{"compound": "Sr2Pt4ZnAs3", "space_group": "P-4m2", "method": "r2SCAN meta-GGA", "average volume of strontium atoms by Bader partitioning [Å³]": 17.7, "average volume of platinum atoms by Bader partitioning [Å³]": 23.2, "average volume of zinc atoms by Bader partitioning [Å³]": 13.7, "average volume of arsenic atoms by Bader partitioning [Å³]": 18.5}
{"compound": "Co2PtSe6", "space_group": "C2/m", "method": "r2SCAN+rVV10", "unscreened Drude plasma energy [eV]": 2.57, "minimum unscreened plasma energy over polarizations [eV]": 1.39, "energy of the lowest plasmon mode [eV]": 21.06, "solar absorptance α_s (opaque) [%]": 54, "daylight transmittance of a 10 nm film [%]": 27, "energy width ΔE of the hyperbolic window [eV]": 0.00}
{"compound": "Cr2MnFeAl2", "space_group": "P4mm", "method": "r2SCAN meta-GGA", "Al 3p orbital occupancy per atom": 2.5, "occupied Al 3p band center relative to the Fermi level [eV]": -3.62}
{"compound": "CsBeUS4", "space_group": "P21/m", "method": "r2SCAN+rVV10", "splitting between the top valence band and the next same-spin band [eV]": 0.09}